Computed values

CCSD(T)//ωB97X-D3(BJ) predicts that the gas-phase dissociative ionization e⁻ + NiCl2(NCMe) → NiCl2⁺ + MeCN + 2 e⁻ (NCMe: acetonitrile) (remark: not checked against measurements; a ground state's spin is unsure) has a thermochemical threshold energy at 0 K of 12.55 eV.
G0W0@ωB97X-D3(BJ)//ωB97X-D3(BJ) predicts that gaseous AlMe2(NEt2) (name: (diethylamido)dimethylaluminium) (remark: not checked against measurements) has a binding energy of occupied level 8 (counted from the highest, with levels of like energy grouped) of 13.8 eV, a binding energy of occupied level 9 (counted from the highest, with levels of like energy grouped) of 13.9 eV, a binding energy of occupied level 10 (counted from the highest, with levels of like energy grouped) of 14.5 eV, a binding energy of occupied level 11 (counted from the highest, with levels of like energy grouped) of 15.8 eV, a binding energy of occupied level 12 (counted from the highest, with levels of like energy grouped) of 16.5 eV and a binding energy of occupied level 13 (counted from the highest, with levels of like energy grouped) of 18.8 eV.
r2SCAN with semicore states predicts that an In atom (bonded to 5 O at 2.01 to 2.19 Å) in In-Ga-Zn oxide (amorphous, 1:4:1 metal atomic ratio) (defect-free, quenched sample 3) (remark: such values missed their lab check, which had only other elements; a learned potential made the glass) has a quadrupole coupling C_Q of ¹¹⁵In of 313 MHz.
r2SCAN gives an ordered alloy with Pd on 1 of 16 W sites in W (Im-3m) (neutral W15Pd cell of symmetry Pm-3m, in tension along [100], other stresses relaxed) a volume change (at 15% tensile strain) of 4.0 % and a volume change (at 17.5% tensile strain) of 4.0 %.
RPBE predicts that grain boundary diffusion of N along the Σ5 (210)[001] symmetric tilt grain boundary in fcc Au (remark: the same calculation in r2SCAN missed its lab check; may depend on the cell's width) has an activation energy including any defect formation (along [1-20]) of 0.47 eV, an activation energy in the easiest direction minus the bulk's of -0.19 eV and an activation energy in the easiest direction minus the bulk's, plus the segregation energy of -0.71 eV.
RPBE on rescaled rev-vdW-DF2 geometries gives the Al3Ta(110) slab with one Rh atom substituted at the Ta site 1.3 Å below its Al-terminated surface (remark: the same calculation in rev-vdW-DF2 missed its lab check on pure metals) a substitution energy (Rh taken from solid Rh, Ta returned to solid Ta) of -0.25 eV and a segregation energy (from the like site 4.0 Å deep, negative if this site is favored) of 0.22 eV.
PBEsol predicts that Mo randomly substituted for Ta in cubic Ta (Im-3m) (3.0 per 100 lattice sites) has a root-mean-square displacement of the atoms from their lattice sites of 0.03 Å and a largest principal strain against the perfect crystal at equal volume (in any cell, uncertain by up to 2 points) of 0.3 %.
r2SCAN-D4//ωB97X-D3(BJ) gives the gas-phase dissociative electron attachment e⁻ + HfH(NMe2)2 → HfH(NMe2)⁻ + NMe2 (remark: not checked against measurements) a thermochemical threshold energy at 0 K of 3.77 eV.
optB88-vdW//rev-vdW-DF2 gives Hf(HCl)(NH2)Cl* on Hf/N-terminated HfN(100) (remark: the same calculation in rev-vdW-DF2 missed its lab check; some starts fell apart, so it may be short-lived) a formation energy (against Hf(s), HCl(g), NH3(g) and H2(g)) of -4.03 eV.
harmonic transition-state theory on optB88-vdW//rev-vdW-DF2 gives the reaction tmeda* → CH3N(CH2)CH2CH2N(CH3)CH3* + H* on Al-terminated NiAl(100) (tmeda: tetramethylethylenediamine) (remark: the same calculation in rev-vdW-DF2 missed its lab check on barriers) a log10 of the forward rate constant in s⁻¹ (200 °C) of 1.7, a log10 of the forward rate constant in s⁻¹ (300 °C) of 3.6, a log10 of the forward rate constant in s⁻¹ (400 °C) of 5.1, a log10 of the backward rate constant in s⁻¹ (300 °C, per site at unit coverages) of -4.0 and a log10 of the reaction probability per collision from the gas (300 °C) of -0.6.
r2SCAN predicts that N on O's site next to N on O's site in cubic Sc2O3 (Ia-3) (in its lowest form at each charge) (remark: not checked against measurements) has a transition level above valence band (+2/+1) of 1.99 eV, a pressure coefficient of the transition level's height above the valence band (+2/+1) of -22 meV/GPa and a pressure coefficient of the transition level's depth below the conduction band (+2/+1) of 30 meV/GPa.
ωB97M-V/SMD//B3LYP-D4 with 12 explicit outer waters plus a DLPNO-CCSD(T) correction found without them predicts that the aqueous equilibrium [MoO2(C2O4)(H2O)2] + C2H2O4 ⇌ [MoO2(C2HO4)2(H2O)] + H2O (ligand, in any protonation state: oxalate) (remark: not checked against measurements, and ωB97M-V/SMD's mean absolute error on binding constants is 2.5 log units) has a log10 of the equilibrium constant at 25 °C of -3.9.
LC-ωPBE-D3(BJ)/SMD//B3LYP-D4 predicts that hydrolytic cleavage of the silicon–oxygen bond of the SiO2 model compound Si(OH)2F-OSi(OH)3 by H3O⁺ in aqueous acid (1 further explicit water, etchant at 1 mol/L, associative path) (remark: this method missed its lab check; with so few waters the separated reactants lie too high, so the etchant seems too reactive) has a Gibbs energy of the third intermediate relative to the separated reactants (adduct, 25 °C) of 88.9 kJ/mol and a Gibbs energy of the product complex relative to the separated reactants (25 °C) of 53.5 kJ/mol.
HSE06 gives Ti on Si's site in ZrSiO4 (I41/amd) (with the pure elements as reservoirs) (remark: a hybrid suits this metal reservoir poorly; not checked against measurements) a formation energy with Fermi level in mid gap of -0.02 eV, a most stable charge with Fermi level in mid gap of 0.00 e, a formation energy with Fermi level at valence band top (charge +2) of -0.32 eV, a formation energy with Fermi level at valence band top (charge 0) of -0.02 eV and a formation energy with Fermi level at valence band top (charge -1) of 5.38 eV.
r2SCAN-D4//ωB97X-D3(BJ) gives the gas-phase reaction RuOF4 + CH3CH(CH3)OH → RuO(CH3CH(CH3)O)F3 + HF (remark: the same calculation in ωB97M-V missed its lab check on activation energies) an activation enthalpy at 298 K (from separated reactants, singlet path) of -35.0 kJ/mol.
HISS + transition-state theory with a kT/h prefactor predicts that a near-interface Si dangling bond backed by three C, SiO2 on 4H-SiC(11-20) (0.8 Å into the 4H-SiC from interface 1, total charge 0, reaction: Si-H + H2O → Si-OH + H2) (remark: one path at one site in one model; more than one step, with one saddle converged; the products have a lower arrangement; not checked against measurements) has a log10 of the zero-point-corrected reverse rate per second (at 125 °C) of 7.4 and a log10 of the zero-point-corrected reverse rate per second (at 400 °C) of 9.9.